DFT results

According to DFT-PBE, AuBi₃ [P4/mmm] (remark: doubtful) has a density of states within about 0.2 eV of the Fermi level of 0.436 states/eV per atom, a mean Fermi velocity of 10.77 10⁵ m/s and an energy relative to the Fm-3m structure of 12.34 meV/atom.
At the DFT-PBEsol level, β-silicon nitride [P6₃/m] (+3% biaxial strain in (112̄0), no Poisson relaxation) shows a hole mass (harmonic mean over directions) of 1.008 m_e and a mean in-plane stress, positive in tension of 15.60 GPa.
According to DFT-r2SCAN, MgScS₂I [I4̄m2] (biaxial ε_∥ = -1.5%, (001) plane) has an energy relative to the unstrained cell of 2.261 meV/atom and a mean in-plane stress, positive in tension of -0.880 GPa.
At the MACE-MPA-0 (machine-learned potential) level, 4Hb-tantalum disulfide (remark: doubtful: it includes the strain energy of another functional's geometry) shows a formation energy of -1.02 eV per atom. Experimentally, TaS2 (phase not stated) has a formation enthalpy of -354 kJ/mol (298.15 K).
At the GLLB-SC level, Ga3AlPAs3 [Amm2] (+0.8% uniaxial strain along [010]) shows a calculated band gap of 1.31 eV.
According to DFT-PBEsol, molybdenum mononitride [P6₃/mmc] (biaxial ε_∥ = +1.6%, (0001) plane) has a strain normal to the (0001) plane of -0.886 %.
According to DFT-PBEsol, CsCl-type LaHg [Pm-3m] has a formation energy of -0.54 eV per atom.
At the LAK level, TiNbSi₄ [Pmma] shows a density of states within about 0.4 eV of the Fermi level of 0.319 states/eV per atom.
At the DFT-PBEsol level, Ti2GaC MAX phase [P63/mmc] shows a volume of 13.3 Å³ per atom.
At the PBE+D3(BJ) level, GeScSbSe₄ [R3m] shows a formation energy of -0.47 eV per atom.
At the PET-OMat-S (machine-learned potential) level, Ge₅Si₇ [P3m1] shows an elastic constant C44 of 44.92 GPa.
At the DFT (LDA) level, PbGeBiAs [R3m] (-0.75% biaxial strain in the (10-10) plane) shows a volume of 26.9 Å³ per atom.